Computed values

* ordered Ge0.4Si0.6 in C2/m: r2SCAN unit-cell parameter a 12.96 Å, lattice constant b 3.908 Å, cell length c 9.560 Å
* CuPt-ordered GaAs0.5Sb0.5: r2SCAN unit-cell parameter a 4.178 Å, cell length c 20.49 Å
* Ga2Al2BP5 in Cm: PBE unit-cell parameter a 6.522 Å, lattice constant b 3.765 Å, cell length c 15.67 Å
* ordered ZnS0.5Se0.5 in R3m, Zn-site Cd (next to 3 S and 1 Se), 1 in 14: PBEsol unit-cell parameter a 3.911 Å, cell length c 19.16 Å, average of the 4 shortest interatomic distances from the doping site 2.545 Å, volumetric strain based on volume per atom 1.741 %
* TiNbO4 in Cmmm: LDA unit-cell parameter a 6.555 Å, lattice constant b 6.674 Å, cell length c 2.939 Å
* ordered Al0.75Ga0.25P in P-43m: PBEsol unit-cell parameter a 5.464 Å, theoretical density 2.796 g/cm³, avg. NN distance rNN 2.365 Å, average distance from Ga to its 4 nearest neighbors 2.365 Å
* GeSi7 in R3, under -1.5% of biaxial strain in the (0001) plane ({111} on the underlying cubic axes): PBEsol unit-cell parameter a 9.270 Å, cell length c 5.802 Å
* β-silver telluride in P2_1/c, Te-site As, 1 in 8: r2SCAN unit-cell parameter a 7.952 Å, lattice constant b 4.468 Å, cell length c 8.994 Å, average of the 8 shortest interatomic distances from the doping site 2.774 Å, volumetric strain based on volume per atom -2.352 %
* ScAlTa2O8 in Imm2, O-site F (site 1 of 4), 1 in 24: PBE unit-cell parameter a 6.710 Å, lattice constant b 6.644 Å, cell length c 6.162 Å, average of the 3 shortest interatomic distances from the doping site 2.184 Å, volumetric strain based on volume per atom 0.550 %
* Cu2Cd3Sn3O8 in C2, Sn-site Al (site 2 of 2), 1 in 6: r2SCAN unit-cell parameter a 7.817 Å, lattice constant b 8.289 Å, cell length c 7.285 Å, average of the 4 shortest interatomic distances from the doping site 1.798 Å, volumetric strain based on volume per atom 0.584 %
* Tl3AsSe3 in R3m, P substituting for Se, 1 in 12: r2SCAN unit-cell parameter a 10.27 Å, cell length c 7.001 Å, avg. dopant–NN distance 2.260 Å, volumetric strain based on volume per atom -0.904 %
* Mg8S7Se in P3m1: PBE unit-cell parameter a 4.056 Å, cell length c 26.40 Å